Simulation summary

| crystal | case | method | remark | result |
|---|---|---|---|---|
| V_O + H near the interface of a-ZrO₂ on a-SiO₂ | distance from interface 1 into the amorphous ZrO₂: 1.2 Å | r²SCAN | one site in one model; the passivant doesn't stay bonded at the defect; includes a wider rearrangement of the stack; an unsure charge correction; its depth differs with its charge; the same calculation in HSE06 missed its lab check | thermodynamic transition level ε(+3/+1) relative to the valence band maximum of amorphous ZrO₂ 3.05 eV |
| V_O + H near the interface of a-ZrO₂ on a-Al₂O₃ | distance from interface 1 into the amorphous Al₂O₃: 5.2 Å | HSE | one site in one model; a metastable level; includes a wider rearrangement of the stack; its depth differs with its charge; this method missed its lab check | thermodynamic transition level ε(0/-1) relative to the valence band maximum of amorphous ZrO₂ 4.00 eV |